Within r2SCAN on HSE06 geometries, a Ge substitutional on Ga neighboring a Mn substitutional on Ga in α-GaN (charge +1, spin 2, about C1 symmetry, nucleus: Ga with 4 N at 1.94 to 1.97 Å, 3.18 Å from the atom with the most spin) is found to have a ⁶⁹Ga nuclear quadrupole coupling eQV_zz/h of 8.22 MHz and a site spin magnetisation (Voronoi-cell integration) of 0.012 electrons.